{"formula": "amorphous In-Zn-O with In:Zn = 1:2", "case": "Zn atom (bonded to 5 O; 3.06 Å from the defect) at interstitial H (charge -1; as H on metal; nearest metals Zn at 1.6 Å, In at 2.2 Å, Zn at 2.4 Å, Zn at 3.1 Å and In at 3.3 Å)", "xc": "r2SCAN", "remark": "such values missed their lab check; a learned potential made the glass; usually not the lowest form at this charge", "C_Q(⁶⁷Zn) [MHz]": 16.6, "electric field gradient asymmetry parameter": 0.56}
{"formula": "α-cristobalite SiO₂(101) surface with 4.9 single silanol groups per nm²", "case": "band of the bend of OH bonded to Si (mixed with the Si-O stretch of OH bonded to Si; motion of the slab's own bonds; one mode per cell) at the reacting site before the step O-SiMe3* + ZrCp(NMe2)3 → O-Zr(C5H5)(NMe2)2* + SiMe3(NMe2) (earlier: SiMe3(NMe2) binds at O-H and loses NMe2 as HNMe2), in-plane cell area of 1.6 nm²", "xc": "PBEsol", "remark": "such values missed their lab check in r2SCAN+rVV10", "band position (harmonic approximation) [cm^-1]": 988}